DFT results

1T-TiSe2 [P-3m1] by rev-vdW-DF2 -> magnetic moment per atom 0.00 Bohr magnetons per atom
PtGaSi [F-43m] by r2SCAN meta-GGA -> mean atomic volume 16.6 Å³/atom